| compound | space group | theory | remark | volume [Å³ per atom] |
|---|---|---|---|---|
| rhombohedral Sn6Si3Ge | #160 | r2SCAN | - | 29.0 |
| orthorhombic CaMgCu | #57 | r2SCAN | - | 23.0 |
| rhombohedral WPd4 | #166 | PET-MAD-S 1.6 (machine-learned potential) | - | 15.1 |
| orthorhombic Ta2Ni3PdAu2 | #21 | r2SCAN | - | 14.3 |
| triclinic MoFe3Co | #1 | r2SCAN | doubtful | 12.3 |
| trigonal Mg4Pd2Ag3 | #164 | r2SCAN+D3(BJ)-ATM | - | 16.7 |
| TaAg8 | I4/mmm | PBEsol | - | 16.7 |
| monoclinic Co2Ir3Al5 | #12 | HSE06 | - | 12.6 |
| monoclinic LiTlHgTe2 | #12 | HSE06 | - | 32.0 |
| rhombohedral AlMgZnSbO6 | #146 | r2SCAN | - | 10.0 |
| Ba2AsH | P4/nmm | HSE06 | - | 28.6 |
| monoclinic Sc2Zr2Fe2Si3Ge | #8 | r2SCAN | - | 16.2 |
| tetragonal LuNbSi | #129 | PBEsol | - | 19.2 |
| orthorhombic InGaSe2 | #51 | rVV10 | - | 28.5 |
| Hf2SiGe | P4/mmm | LDA | - | 18.5 |
| orthorhombic SrCaMg4As2P2 | #65 | TPSS | - | 23.1 |
| CoNiSi2 | P21 | PBEsol | - | 10.8 |
| Ba2SrSb2 | P-3m1 | SevenNet-0 (machine-learned potential) | - | 44.0 |
| Co2SiGe | Cm | LDA | - | 11.9 |
| Ga5P3Sb2 | Imm2 | PET-OMat-S (machine-learned potential) | - | 24.2 |
| trigonal Rb3RhF6 | #164 | PBEsol | - | 22.0 |
| trigonal Ba3P2S8 | #164 | PBEsol+D3(BJ) | - | 23.7 |
| tetragonal BaIn6AlGa | #99 | HSE06 | - | 26.7 |
| monoclinic Cu4Co2SiGeO10 | #8 | PBEsol | doubtful | 11.3 |
| monoclinic YNb2O6 | #12 | r2SCAN+D3(BJ) | - | 13.5 |
| VWC2 | Imm2 | r2SCAN | - | 9.9 |
| orthorhombic ScPd5Ge2 | #71 | PET-MAD-S 1.6 (machine-learned potential) | - | 16.6 |
| monoclinic La2Co2Pb3GeSi2 | #5 | r2SCAN | - | 21.8 |
| cubic Bi5Se8 | #216 | PET-OMat-S (machine-learned potential) | - | 34.8 |
| tetragonal Sc3AuAl2 | #123 | HSE06 | - | 19.4 |
| rhombohedral MgLa2HfO6 | #148 | PBEsol | - | 12.9 |
| monoclinic Sc4Ag2HgAl | #12 | r2SCAN | - | 20.3 |